rev-vdW-DF2 run on Ti(HCl)(NH2)Cl2 adsorbed on N/Ti-terminated TiN(100) finished: shortest interfacial Ti–N bond, adsorbate Ti to surface N = 1.94 angstrom, nearest-neighbour distance from adsorbate Ti to surface Ti = 2.89 angstrom, shortest interfacial Cl–Ti bond, adsorbate Cl to surface Ti = 2.59 angstrom, shortest interfacial N–Ti bond, adsorbate N to surface Ti = 2.19 angstrom, r_max(Ti–Cl), adsorbate-internal bonds = 2.66 angstrom, r(Cl–H) within the adsorbate = 1.39 angstrom
vdW-DF2 run on Ti(OMe)4 adsorbed on bare cubic TaN(100), distorted, coverage 0.65 per nm², intact (remark: the thin slab distorts; the surface is metastable, as it has a lower form) finished: closest bonding distance of adsorbate Ti to surface N = 2.00 angstrom